[r²SCANh] CuNaKP in Pmma: volume = 23.0 Å³ per atom
[r²SCAN] CsBa₂Ta₂O₉B in P4̄2₁m: density = 6.47 g/cm^3, energy above the lowest-energy combination of other phases = 51 meV per atom, crystal binding energy relative to isolated atoms = 6.52 eV/atom
[r²SCAN] MgGdBO₄ in Pnma: density = 5.62 g/cm^3, energy above the lowest-energy combination of other phases = 56 meV per atom, crystal binding energy relative to isolated atoms = 6.48 eV/atom
[r²SCAN+U+rVV10] Gd2CuO4 in I4/mmm, (101) surface: surface energy γ = 1.43 J/m²
[r²SCAN] Sc₄As₃Te in Cmmm: density = 5.10 g/cm^3, energy above the lowest-energy combination of other phases = 36 meV per atom, crystal binding energy relative to isolated atoms = 4.92 eV/atom, DOS at EF = 0.27 per eV per atom
[r²SCAN] scheelite-type lead(II) tungstate in I4₁/a: shear modulus = 26 GPa, modulus of elasticity in tension = 71 GPa
[r²SCAN] Ga₁₉Ca₅Si in I4: total magnetic moment per atom = 0.00 μB per atom
[r²SCAN] Zr2Ni3Si5 in Ibam, (010) surface, no spin: surface energy γ = 1.55 J/m²
[the study of adsorption in HSE06+D4 (starting from r²SCAN's structures)] Ag2HgSiSe2S2 in C2, (100) surface (remark: at this coverage): HSE06+D4 adsorption energy of hydrogen = 1.11 eV
[r²SCAN] CoVP in P6̄2m: density = 6.87 g/cm^3, energy above the lowest-energy combination of other phases = 38 meV per atom, crystal binding energy relative to isolated atoms = 5.06 eV/atom, DOS at EF = 0.13 per eV per atom
[r²SCAN] MgBiTlLi₂Se₄ in R3m, (112̄0)-oriented surface: surface energy γ = 0.48 J/m²
[r²SCAN] TaAg₃Te₄ in I4̄2m, (110)-oriented surface: surface energy γ = 0.18 J/m²
[r²SCAN+rVV10] InKGe₄Se₈S₂ in I4̄: density = 3.39 g/cm^3, energy above the lowest-energy combination of other phases = 40 meV per atom, crystal binding energy relative to isolated atoms = 3.44 eV/atom
[r²SCAN+rVV10] Mg₃K₃SbAs₂ in Cmme: compression modulus = 29 GPa
[HSE] AuRa₂I₃ in P2₁/m: calculated band-gap energy = 1.95 eV
[r²SCAN] Al₂MgGeO₆ in R3̄: shear modulus = 126 GPa, modulus of elasticity in tension = 317 GPa
[r²SCAN] AlVO(PO4) in C2/c, (20-1) surface: surface energy γ = 1.24 J/m²
[r²SCAN+U] La2NiHfO6 in P21/c, (011) surface: surface energy γ = 1.34 J/m²
[r²SCAN] ScHfBi2 in P-3m1, (10-10) surface (remark: on (10−10), with the saddle 0.28 eV below the gas): dissociative adsorption barrier of gas-phase NH₃ (r2SCAN) = 0.00 eV
[r²SCAN+rVV10] BeSr₂Sb₂ in P4₂/mcm: shear modulus = 27 GPa, modulus of elasticity in tension = 67 GPa
[r²SCAN] Th₂C in P3̄m1: shear modulus = 37 GPa, modulus of elasticity in tension = 92 GPa
[r²SCAN] Ir₈Fe in I4/mmm, (211)-oriented surface: surface energy γ = 2.78 J/m²
[r²SCAN] Ca₃Sr₂C₃P₂ in Pnma: total magnetic moment per atom = 0.00 μB per atom
[HSE] ZnLi₄TeO₆ in C2: calculated band-gap energy = 4.92 eV